bare (100) face of TiN, reaction Mn(iPr-amd)2 → Mn(iPr-amd)* + iPr-amd* (Mn(iPr-amd)2 = bis(N,N'-diisopropylacetamidinato)manganese), lateral cell area 1.78 nm², under 10 Pa of gas
functional: transition-state theory on optB88-vdW//r2SCAN+rVV10
remark: r2SCAN+rVV10 missed its lab check on sticking probabilities; from a constrained structure, not a true saddle; the product can fall back, so it assumes a further step that takes 1 s; with estimated vibrations
log10(net TOF / s⁻¹) at 150 °C, without competing reactions: 3.6
log10(net TOF / s⁻¹) at 250 °C, without competing reactions: 4.1
log10(net TOF / s⁻¹) at 350 °C, without competing reactions: 4.0
log10(net TOF / s⁻¹) at 450 °C, without competing reactions: 2.2

amorphous SiO2 with 4.1 OH per 100 Å² of surface, reaction [C6H5O3P]H* + Ru(EtCp)2 → [C6H5O3P]Ru(EtCp)* + EtCpH (Ru(EtCp)2 = bis(ethylcyclopentadienyl)ruthenium) at a full inhibitor layer of phenylphosphonic acid (bound by PhPO3H2 + OH* → PC6H6O3* + H2O; 3.4 per nm²), less one molecule per cell,, lateral cell area 1.45 nm², under 10 Pa of gas
functional: transition-state theory on ωB97M-V//r2SCAN+rVV10
remark: not checked against measurements; an unconfirmed saddle; one patch of a glass that a learned potential made; the separated products may be too high; the slab has a lower form; with estimated vibrations
log10(net TOF / s⁻¹) at 150 °C, without competing reactions: -27.3
log10(net TOF / s⁻¹) at 250 °C, without competing reactions: -22.8
log10(net TOF / s⁻¹) at 350 °C, without competing reactions: -19.6

amorphous HfO2 with 6.7 OH per 100 Å² of surface, reaction O-H* + HfCpCl3 → O-HfCl3* + CpH (HfCpCl3 = trichloro(cyclopentadienyl)hafnium) at a full inhibitor layer of butanethiol (bound by BuSH + OH* → C4H9S* + H2O; 3.3 per nm²), less one molecule per cell,, lateral cell area 1.19 nm², under 10 Pa of gas
functional: transition-state theory on rev-vdW-DF2//r2SCAN+rVV10
remark: not checked against measurements; one patch of a glass that a learned potential made; with estimated vibrations
log10(net TOF / s⁻¹) at 150 °C, without competing reactions: -4.1
log10(net TOF / s⁻¹) at 250 °C, without competing reactions: -2.6
log10(net TOF / s⁻¹) at 350 °C, without competing reactions: -2.5

clean (111) facet of Cu, reaction Ru(C6H6)(chd) → C12H13Ru* + H* (by C-H scission; Ru(C6H6)(chd) = (benzene)(1,3-cyclohexadiene)ruthenium), lateral cell area 0.88 nm², under 10 Pa of gas
functional: transition-state theory on rev-vdW-DF2//r2SCAN+rVV10
remark: this method missed its lab check on sticking probabilities; assumes that the H is carried off
log10(net TOF / s⁻¹) at 150 °C, without competing reactions: -2.7
log10(net TOF / s⁻¹) at 250 °C, without competing reactions: -2.3
log10(net TOF / s⁻¹) at 350 °C, without competing reactions: -2.0
log10(net TOF / s⁻¹) at 450 °C, without competing reactions: -1.7

clean (110) facet of W, reaction MoOCl4 → MoOCl3* + Cl* at a full inhibitor layer of butanethiol (bound by BuSH → C4H9S* + ½ H2; 6.1 per nm²), lateral cell area 1.48 nm², under 10 Pa of gas
functional: transition-state theory on optB88-vdW//r2SCAN+rVV10
remark: not checked against measurements; each molecule is taken to wait as the bound ion; from a constrained structure, not a true saddle; the adsorbed precursor is ionized, so this holds only at about one per cell; the inhibitors move aside, over an unknown barrier; the product can fall back, so it assumes a further step that takes 1 s; the top may be a constrained point on the way into the layer; with estimated vibrations
log10(net TOF / s⁻¹) at 250 °C, without competing reactions: -15.0
log10(net TOF / s⁻¹) at 400 °C, without competing reactions: -12.2
log10(net TOF / s⁻¹) at 550 °C, without competing reactions: -12.4

bare Ru(0001), reaction [C8H17S]* + Ru(tmm)(CO)3 → [C8H17S]Ru(tmm)(CO)2* + CO (Ru(tmm)(CO)3 = tricarbonyl(trimethylenemethane)ruthenium) at a full inhibitor layer of 1-octanethiol (bound by OctSH → C8H17S* + ½ H2; 5.7 per nm²), 1.57 nm² cell, gas at 10 Pa
functional: transition-state theory on optB88-vdW//r2SCAN+rVV10
remark: not checked against measurements; from a constrained structure, not a true saddle; the final products' energy is unknown; with estimated vibrations
log10(net TOF / s⁻¹) at 150 °C, without competing reactions: -43.0
log10(net TOF / s⁻¹) at 250 °C, without competing reactions: -35.1
log10(net TOF / s⁻¹) at 350 °C, without competing reactions: -29.6

native oxide of Co metal (wurtzite CoO(0001) model, 5.7 bridging OH groups per nm²), reaction [C6H6N]* + Ru(tmm)(CO)3 → [C6H6N]Ru(tmm)(CO)2* + CO (Ru(tmm)(CO)3 = tricarbonyl(trimethylenemethane)ruthenium) at a full inhibitor layer of aniline (bound by aniline + OH* → C6H6N* + H2O; 3.6 per nm²), lateral cell area 1.40 nm², under 10 Pa of gas
functional: transition-state theory on optB88-vdW//r2SCAN+rVV10
remark: not checked against measurements; from a constrained structure, not a true saddle; the final products' energy is unknown; this method nearly closes the oxide's gap; with estimated vibrations
log10(net TOF / s⁻¹) at 150 °C, without competing reactions: -40.6
log10(net TOF / s⁻¹) at 250 °C, without competing reactions: -32.9
log10(net TOF / s⁻¹) at 350 °C, without competing reactions: -27.7

amorphous Si3N4 film surface with NH2 and NH site densities of 4.3 and 4.3 nm⁻², respectively, reaction N-H* + Y(MeCp)3 → N-Y(MeCp)2* + MeCpH (Y(MeCp)3 = tris(methylcyclopentadienyl)yttrium), lateral cell area 1.16 nm², under 10 Pa of gas
functional: transition-state theory on rev-vdW-DF2//r2SCAN+rVV10
remark: this method missed its lab check on sticking probabilities; its edge-sharing tetrahedra may be unusually reactive; one patch of a glass that a learned potential made; the reference surface relaxed to a lower form; the slab has a lower form
log10(net TOF / s⁻¹) at 150 °C, without competing reactions: 0.0
log10(net TOF / s⁻¹) at 250 °C, without competing reactions: -0.5
log10(net TOF / s⁻¹) at 350 °C, without competing reactions: -0.8
log10(net TOF / s⁻¹) at 450 °C, without competing reactions: -1.0